First-principles data

Formula; Space group; System; Method; Remark; Result
TiTaO4; P2/c; -; r²SCAN; -; "lattice parameter a 4.704 Å; b 5.647 Å; c-axis lattice parameter 5.050 Å; ρ 7.249 g cm⁻³; ⟨dNN⟩ 1.949 Å; β (conventional cell) 91.11 deg"
gamma′-Cu3Al; -; gold atom occupying a copper lattice site (AuCu) (site 2 of 2), on 1 of 24 sublattice sites; r²SCAN; -; "lattice parameter a 4.213 Å; b 5.189 Å; c-axis lattice parameter 4.487 Å; mean distance between the dopant and its 12 nearest neighbours 2.646 Å; lattice volume change on a per-atom basis 1.772 %"
Cd3Hg2Se5; Cm; In substituting for Cd (site 2 of 2), 1 in 9; r²SCAN; -; "lattice parameter a 7.572 Å; b 21.84 Å; c-axis lattice parameter 4.369 Å; mean distance between the dopant and its 4 nearest neighbours 2.639 Å; lattice volume change on a per-atom basis 1.193 %"
Ga3Al3P4Sb2; Cm; In substituting for Al (site 1 of 3), 1 in 9; r²SCAN; -; "lattice parameter a 13.38 Å; b 4.036 Å; c-axis lattice parameter 11.43 Å; mean distance between the dopant and its 4 nearest neighbours 2.602 Å; lattice volume change on a per-atom basis 1.201 %"
In2Ga2AlN5; Cm; -; HSE06; -; "lattice parameter a 10.90 Å; b 3.286 Å; c-axis lattice parameter 8.099 Å"
ScTiGe4; Amm2; -; r²SCAN; -; "lattice parameter a 3.726 Å; b 3.746 Å; c-axis lattice parameter 14.77 Å; ρ 6.175 g cm⁻³; ⟨dNN⟩ 2.635 Å; shortest interatomic distance d_min 2.531 Å"
cubic BaFeO3; Pm-3m; Ge substituting for Fe, 1 in 7; r²SCAN; -; "lattice parameter a 3.957 Å; mean distance between the dopant and its 6 nearest neighbours 1.958 Å; lattice volume change on a per-atom basis 1.368 %"
C2A; Ima2; silver atom occupying an aluminum lattice site (AgAl) (6-fold site), 25% Ag doping; HSE06; -; "lattice parameter a 14.66 Å; b 5.540 Å; c-axis lattice parameter 5.311 Å; mean distance between the dopant and its 6 nearest neighbours 2.201 Å; lattice volume change on a per-atom basis 6.167 %"
MgSiPAs; Cc; -; HSE06; -; "lattice parameter a 8.230 Å; b 8.232 Å; c-axis lattice parameter 6.590 Å; ρ 2.979 g cm⁻³; ⟨dNN⟩ 2.350 Å; β (conventional cell) 127.8 deg"
Au8Ag3; -; (100) slab, around 13 Å thick, {510} surface in the parent cubic setting; PBEsol; -; "lattice parameter a 4.059 Å; b 10.39 Å; ⟨dNN⟩ 2.821 Å; separation of the outermost nuclei along the surface normal 12.36 Å"
Cu2HgSnS4; I-42m; magnesium atom occupying a copper lattice site (MgCu), on 1 of 8 sublattice sites; r²SCAN; -; "lattice parameter a 5.645 Å; c-axis lattice parameter 10.98 Å; mean distance between the dopant and its 4 nearest neighbours 2.451 Å; lattice volume change on a per-atom basis 2.558 %"
tin ditelluride; I4/mmm; antimony atom occupying a tin lattice site (SbSn), on 1 of 10 sublattice sites; r2SCAN+rVV10; -; "lattice parameter a 4.380 Å; c-axis lattice parameter 19.84 Å; mean distance between the dopant and its 5 nearest neighbours 3.025 Å; lattice volume change on a per-atom basis 0.142 %"
NbMo2Se6; -; sheet; r²SCAN; -; "lattice parameter a 3.378 Å; b 17.52 Å; separation of the outermost nuclei along the surface normal 3.366 Å"
hafnium trisulphide; P21/m; scandium atom occupying a hafnium lattice site (ScHf), on 1 of 8 sublattice sites; r2SCAN+D3(BJ); -; "lattice parameter a 5.113 Å; b 3.574 Å; c-axis lattice parameter 9.019 Å; mean distance between the dopant and its 8 nearest neighbours 2.653 Å; lattice volume change on a per-atom basis 0.303 %"
InGa7P2As6; Cm; -; HSE06; -; "lattice parameter a 4.003 Å; b 6.943 Å; c-axis lattice parameter 13.80 Å"
NiCu4Al2; R3m; palladium atom occupying a copper lattice site (PdCu) (site 1 of 4), 6.25% Pd doping; r²SCAN; -; "lattice parameter a 2.656 Å; c-axis lattice parameter 42.52 Å; mean distance between the dopant and its 12 nearest neighbours 2.623 Å; lattice volume change on a per-atom basis 1.010 %"
CoPd2Ni5; R3m; -; PBEsol; -; "lattice parameter a 2.563 Å; c-axis lattice parameter 49.10 Å"
ordered Sn0.5Si2.5N4; Pm; -; r²SCAN; -; "lattice parameter a 7.716 Å; b 2.985 Å; c-axis lattice parameter 7.855 Å"
Au6Si; R-3; -; PBEsol; doubtful; "lattice parameter a 11.66 Å; ⟨dNN⟩ 2.562 Å"
Nb3Au; Pm-3n; scandium atom occupying a niobium lattice site (ScNb), on 1 of 24 sublattice sites; r²SCAN; -; "lattice parameter a 5.226 Å; mean distance between the dopant and its 14 nearest neighbours 3.060 Å; lattice volume change on a per-atom basis 0.533 %"
Sn2GeSi9; P1; -; r²SCAN; -; "lattice parameter a 3.983 Å; b 6.933 Å; c-axis lattice parameter 10.54 Å"
ordered ZnS0.5Se0.5; Cm; tellurium atom occupying a sulfur lattice site (TeS) (site 1 of 3), on 1 of 9 sublattice sites; r²SCAN; -; "lattice parameter a 6.815 Å; b 3.934 Å; c-axis lattice parameter 19.45 Å; mean distance between the dopant and its 4 nearest neighbours 2.590 Å; lattice volume change on a per-atom basis 2.181 %"
CdSiSb2; I-42d; V substituting for Si, 1 in 8; r²SCAN; -; "lattice parameter a 6.383 Å; c-axis lattice parameter 11.97 Å; mean distance between the dopant and its 4 nearest neighbours 2.623 Å; lattice volume change on a per-atom basis 0.434 %"
In4P2AsSb; Cm; selenium atom occupying an arsenic lattice site (SeAs) (site 2 of 2), on 1 of 4 sublattice sites; r²SCAN; -; "lattice parameter a 28.33 Å; b 4.350 Å; c-axis lattice parameter 7.543 Å; mean distance between the dopant and its 4 nearest neighbours 2.775 Å; lattice volume change on a per-atom basis 1.219 %"